Compound & Symmetry & Method & Result & expt. \\
\hline
CuBe₄N₃ & R-3m, rhombohedral & HSE06 & theoretical least direct gap 2.24 eV & - \\
indium tribromide (InBr₃) & R-3m, rhombohedral & HSE06 & theoretical least direct gap 3.98 eV & - \\
Li2ZnAl2(CN2)5 & C222 & B3LYP & theoretical least direct gap 5.39 eV; density 2.11 g/cm³; energy above competing phases 36 meV/atom & - \\
GaGeP & P3m1, trigonal & HSE06 & theoretical least direct gap 1.00 eV & - \\
Li₂CaTiO₄ & I-42m, tetragonal & HSE06 & theoretical least direct gap 6.25 eV & - \\
ZnAlAsSe & R3m, rhombohedral & HSE06 & theoretical least direct gap 2.47 eV; theoretical band gap with spin-orbit coupling 2.36 eV & - \\
B₂AsP & I-42d, tetragonal & HSE06 & theoretical least direct gap 2.04 eV; density 4.23 g/cm³; energy above competing phases 16 meV/atom & - \\
CsZnGaTe₃ & C2/c, monoclinic & HSE06 & theoretical least direct gap 2.10 eV & - \\
GaAl₄As₅ & R3m, rhombohedral & HSE06 & theoretical least direct gap 2.15 eV; theoretical band gap with spin-orbit coupling 2.04 eV & - \\
Zn₂GaO₂N & P3m1, trigonal & HSE06 & theoretical least direct gap 2.28 eV; theoretical band gap with spin-orbit coupling 2.27 eV; density 5.82 g/cm³; energy above competing phases 15 meV/atom & - \\
Be₂GeO₄ & I-42d, tetragonal & PBE0 & theoretical least direct gap 6.79 eV; density 4.25 g/cm³; energy above competing phases 73 meV/atom & Be2GeO4 (R-3): density = 3.868 g/cm³ \\
CsCuZnTiS₄ & Pc, monoclinic & HSEsol & theoretical least direct gap 3.30 eV; density 3.31 g/cm³ & - \\